First-principles data

Within r²SCAN, a (10-11)-oriented surface of rhombohedral W7Co6 in #166 (d_slab = 8.1 Å) is found to have a surface energy of 3.58 J/m².
The (11-20) surface of RbLaS2 in R-3m (8.5 Å film) was studied in r2SCAN+D4 (remark: doubtful: it includes the strain energy of another functional's geometry), where its surface energy equals 0.70 J/m².
Within GGA-PBEsol, a (11-20)-oriented surface of trigonal BeZn2SeTe2 in #156 (d_slab = 4.1 Å) is found to have a surface energy of 0.30 J/m².
Within r²SCAN, a (010)-oriented surface of monoclinic Ag2HgSnS3Te in #8 (d_slab = 12.3 Å) is found to have a surface energy of 0.29 J/m².
Within PET-OMAD-S (machine-learned potential), a (10-10)-oriented surface of hexagonal Ca3Pd2Ga3Ge in #189 (d_slab = 6.3 Å) is found to have a surface energy of 0.91 J/m².
A (11-20)-oriented surface of trigonal Ca3Zn2Ga in #164 (d_slab = 7.7 Å) was studied in r²SCAN (remark: doubtful: it includes the strain energy of another functional's geometry), where its surface energy equals 0.79 J/m².
A (100)-oriented surface of orthorhombic SrMg2O3 in #71 (d_slab = 8.3 Å) was studied in r²SCAN, where its surface energy equals 1.56 J/m².
The (100) surface of Ga5P4Sb in I-4 (17.6 Å film) was studied in PET-OMAD-S+D3(BJ) (machine-learned potential), where its surface energy equals 1.30 J/m².
Within GGA-PBEsol, a (100)-oriented surface of tetragonal Cu8P in #139 (d_slab = 15.1 Å) is found to have a surface energy of 1.72 J/m².
Within PBEsol+D3, a (100)-oriented surface of orthorhombic InGa2As2Sb in #44 (d_slab = 4.2 Å) (remark: doubtful: it includes the strain energy of another functional's geometry) is found to have a surface energy of 0.63 J/m².
Within r²SCAN, a (10-10)-oriented surface of hexagonal Sc6Zr2Ag in #189 (d_slab = 21.8 Å) is found to have a surface energy of 1.56 J/m².
A (010)-oriented surface of monoclinic Ag5SnSe6 in #12 (d_slab = 11.6 Å) was studied in HSE (remark: doubtful: it includes the strain energy of another functional's geometry), where its surface energy equals 0.37 J/m².
Within vdW-DF-cx, a (100)-oriented surface of tetragonal SrRuGe3 in #107 (d_slab = 8.9 Å) (remark: doubtful: it includes the strain energy of another functional's geometry) is found to have a surface energy of 1.14 J/m².
Within GGA-PBEsol, a (001)-oriented surface of orthorhombic TaNbGe in #62 (d_slab = 8.4 Å) is found to have a surface energy of 2.42 J/m².
A (001)-oriented surface of monoclinic Ga2Al5N7 in #12 (d_slab = 12.8 Å) was studied in LDA (remark: doubtful: it includes the strain energy of another functional's geometry), where its surface energy equals 1.77 J/m².
Within GGA-PBEsol, a (11-20)-oriented surface of rhombohedral ordered In0.25Ga0.75As0.25Sb0.75 in #160 (d_slab = 8.6 Å) is found to have a surface energy of 0.45 J/m².
Within MACE-MPA-0 (machine-learned potential), a (110)-oriented surface of cubic FeRhPdZn in #216 (d_slab = 8.4 Å) is found to have a surface energy of 1.50 J/m².
A (11-20)-oriented surface of rhombohedral YNiCuZn in #160 (d_slab = 6.2 Å) was studied in GGA-PBEsol, where its surface energy equals 1.51 J/m².
Within r2SCAN+SOC, the (010) surface of Pd13Si2 in P-1 (12.0 Å film) (remark: doubtful: it includes the strain energy of another functional's geometry) is found to have a surface energy of 1.62 J/m².
Within r²SCAN, the (11-20) surface of LiTaO2 in P63/mmc (7.2 Å film) is found to have a surface energy of 2.44 J/m².
The (11-20) surface of RuCoCu2Al6 in P3m1 (8.2 Å film) was studied in GGA-PBEsol, where its surface energy equals 1.73 J/m².
A (100)-oriented surface of tetragonal Sr2Ca2SbBiO in #107 (d_slab = 7.1 Å) was studied in GGA-PBEsol, where its surface energy equals 0.96 J/m².
A (100)-oriented surface of orthorhombic LaCN2F in #63 (d_slab = 7.7 Å) was studied in optPBE-vdW (remark: doubtful: it includes the strain energy of another functional's geometry), where its surface energy equals 0.78 J/m².
Within SG4, the (001) surface of LaPtGe2 in Cmcm (8.8 Å film) (remark: doubtful: it includes the strain energy of another functional's geometry) is found to have a surface energy of 1.16 J/m².